{"compound": "TbYIn2Al4", "space_group": "P4/mmm", "method": "r2SCAN+SOC", "magnetization M [μB/atom]": 0.74}
{"compound": "Fe7Sn", "space_group": "I4/mmm", "method": "r2SCAN", "magnetization M [μB/atom]": 2.21}
{"compound": "copper metasilicate", "space_group": "R3c", "method": "r2SCAN", "magnetization M [μB/atom]": 0.20}
{"compound": "AgCuNiSn", "space_group": "Pmmm", "system": "lattice parameters set to AgCuPdSn values", "method": "PBEsol", "magnetization M [μB/atom]": 0.00}